DFT results

compound, symmetry, method, remark, result
P63/mmc Tl(0001) on Fm-3m Cu(100), -, r2SCAN+rVV10, -, work of interfacial separation 1.87 J/m2; d_min (film–substrate) 2.63 Å; work function difference (film minus the substrate) -0.839 eV
Pca21 HfO2(110) on F-43m ZnTe(110), -, r2SCAN+rVV10 with HSE06 band edges, -, valence band offset (film relative to the substrate) -3.26 eV; conduction band offset (film relative to the substrate) 0.748 eV
Sr3TeO6 (strontium orthotellurate), "P21/c, #14", DFT (r2SCAN), -, ΔEf -2.55 eV/atom
junction between Al0.125Ga0.875N and Al0.3125Ga0.6875N (substrate: AlN(0001)), -, HSE06+SOC, this method failed a lab check: barrier for holes, valence band offset (first layer relative to the second layer) 0.151 eV